Within r2SCAN+rVV10 with HSE06 band edges, Fd-3m Si(100) on Cmcm MgTi2O5(001) is found to have a valence offset (film less substrate) of 3.30 eV and a conduction offset (film less substrate) of -0.0352 eV.

Within r2SCAN+rVV10 with HSE06 band edges, gadolinium niobate (110) covered by SrZn₂P₂(101̄1) (remark: 4f levels left out) is found to have a valence offset (film less substrate) of 3.63 eV and a conduction offset (film less substrate) of -0.116 eV.

Within r2SCAN+rVV10 with HSE06 band edges, hafnium germanate (001) covered by aluminum nitride (101̄0) is found to have a valence offset (film less substrate) of 2.11 eV and a conduction offset (film less substrate) of 1.51 eV.

Within r2SCAN+rVV10 with HSE06 band edges, magnesium oxide (100) covered by LiC(112) is found to have a valence offset (film less substrate) of -0.124 eV and a conduction offset (film less substrate) of -2.17 eV.

Within r2SCAN+rVV10 with HSE06 band edges, I-42d ZnCN2(110) on I-42d CuGaS2(101) is found to have a valence offset (film less substrate) of -1.82 eV and a conduction offset (film less substrate) of 0.919 eV.

Within r2SCAN+rVV10 with HSE06 band edges, ditellurium pentoxide (101̄) covered by KLaTe₂(0001), lattice match 3 is found to have a valence offset (film less substrate) of 2.37 eV and a conduction offset (film less substrate) of 0.997 eV.

Within r2SCAN+rVV10 with HSE06 band edges, Fm-3m Na2O(111) on P63/mmc MoTe2(0001) is found to have a valence offset (film less substrate) of -0.111 eV and a conduction offset (film less substrate) of 2.27 eV.

Pnma GeSe(100) on P-3m1 Pr2O3(01-11) was studied in r2SCAN+rVV10 with HSE06 band edges (remark: 4f levels left out), where its valence offset (film less substrate) equals 2.30 eV and its conduction offset (film less substrate) equals -1.56 eV.

potassium tantalate (110) covered by trigonal silicon nitride (101̄0) was studied in r2SCAN+rVV10 with HSE06 band edges, where its valence offset (film less substrate) equals 2.22 eV and its conduction offset (film less substrate) equals 4.93 eV.

Within r2SCAN+rVV10 with HSE06 band edges, cesium germanium iodide (112̄0) covered by barium bismuthate (111) is found to have a valence offset (film less substrate) of -1.35 eV and a conduction offset (film less substrate) of -1.83 eV.

gallium phosphide (111)A covered by RbLuS₂(0001), lattice match 2 was studied in r2SCAN+rVV10 with HSE06 band edges, where its valence offset (film less substrate) equals 1.34 eV and its conduction offset (film less substrate) equals 2.36 eV.

Within r2SCAN+rVV10 with HSE06 band edges, gallium phosphide (110) covered by dysprosium oxide (110) (remark: 4f levels left out) is found to have a valence offset (film less substrate) of -2.81 eV and a conduction offset (film less substrate) of 0.467 eV.

barium stannate (100) covered by magnesium silicon arsenide (001) was studied in r2SCAN+rVV10 with HSE06 band edges, where its valence offset (film less substrate) equals 2.38 eV and its conduction offset (film less substrate) equals 1.55 eV.

Within r2SCAN+rVV10 with HSE06 band edges, germanium(111) covered by indium(I) iodide (010) is found to have a valence offset (film less substrate) of -0.935 eV and a conduction offset (film less substrate) of -0.190 eV.

BaAl₂Te₄(100) covered by hexagonal cadmium sulfide (101̄0) was studied in r2SCAN+rVV10 with HSE06 band edges, where its valence offset (film less substrate) equals -0.606 eV and its conduction offset (film less substrate) equals -0.426 eV.

Within r2SCAN+rVV10 with HSE06 band edges, barium peroxide (001) covered by cadmium cyanamide (011̄2) is found to have a valence offset (film less substrate) of 0.338 eV and a conduction offset (film less substrate) of 0.0787 eV.